YSc2HfN4 (P2/m)
functional: r2SCAN
yttrium 4d occupation number per atom: 1.6
yttrium 4d band centre (filled states only, Fermi level at zero): -4.18 eV
scandium 3d occupation number per atom: 1.5
scandium 3d band centre (filled states only, Fermi level at zero): -3.83 eV
hafnium 5d occupation number per atom: 2.1
hafnium 5d band centre (filled states only, Fermi level at zero): -4.45 eV

La6CrGe2S14 (P1, No. 1)
functional: r²SCAN shifted to the HSE06 gap
n(589 nm) at 33° from the a axis: 2.58
principal index of refraction at λ = 589 nm with vibration direction 27° from c: 2.62
index of refraction at 57° to the b-axis for a wavelength of 589 nm: 2.70